Calculated properties

In3RuSc [Pm-3m, no. 221]
functional: DFT (r2SCAN)
partial DOS of Sc 3d states at EF per eV and Sc atom: 0.36
partial DOS of Ru 4d states at EF per eV and Ru atom: 0.50
partial DOS of In 5s states at EF per eV and In atom: 0.022
partial DOS of In 5p states at EF per eV and In atom: 0.16

RhRuLaP2 [I-4m2, no. 119]
functional: DFT (r2SCAN)
partial DOS of La 5d states at EF per eV and La atom: 0.53
partial DOS of La 4f states at EF per eV and La atom: 0.11
partial DOS of Ru 4d states at EF per eV and Ru atom: 0.33
partial DOS of Rh 4d states at EF per eV and Rh atom: 0.21
partial DOS of P 3p states at EF per eV and P atom: 0.17